Computed values

Compound & System & Method & Remark & Result \\
\hline
hydroxylated (001) surface of monoclinic HfO$_2$ with 7.6 bridging OH groups per nm² & surface Hf atom (bonded to 6 O, and to Cl of the adsorbate; 1.1 Å below the adsorbate-free surface's top heavy atom) beside the adsorbed product of the step O-H* + AlMe2Cl → O-AlMeCl* + CH4, coverage 0.95 per nm² & r2SCAN+rVV10 & the product may have lower forms & minimum bond distance r$_{min}$(Hf–O) 1.99 angstrom; max. Hf-O bond distance 2.33 angstrom; distance from surface Hf to the bonded Cl atom of the adsorbate 2.68 angstrom \\
uncovered (110) face of molybdenum & Hf atom (bonded to 4 O, and to Mo of the surface) of intact adsorbed Hf(OEt)4, coverage 0.65 per nm² & r2SCAN+rVV10 & - & minimum bond distance r$_{min}$(Hf–O) 1.92 angstrom; max. Hf-O bond distance 2.14 angstrom; adsorbate–surface Hf–Mo bond length 2.79 angstrom; height above the topmost non-hydrogen atom of the adsorbate-free surface 2.4 angstrom \\
amorphous Al2O3 with 7.2 OH per nm² & Hf atom (bonded to 4 O, and to 3 O of the surface) of intact adsorbed Hf(OiPr)4, coverage 0.45 per nm² & r2SCAN+rVV10 & one small patch, and a learned potential made the glass; the surface is metastable, as it has a lower form & minimum bond distance r$_{min}$(Hf–O) 1.93 angstrom; max. Hf-O bond distance 2.25 angstrom; minimum Hf–O bond distance to the substrate 2.39 angstrom; maximum bond length r$_{max}$(Hf–O_surf) 2.81 angstrom; height above the topmost non-hydrogen atom of the adsorbate-free surface 0.5 angstrom \\